We ran optB88-vdW//rev-vdW-DF2 on loss of one Cl atom from adsorbed Ta(CH<sub>3</sub>)Cl<sub>2</sub> to the surface, forming Ta(CH<sub>3</sub>)Cl* and Cl*, on Al-terminated Al<sub>3</sub>Ta(110) (remark: this method puts whole depositions too far uphill) and found that its reaction energy (each species adsorbed separately) is 0.18 eV.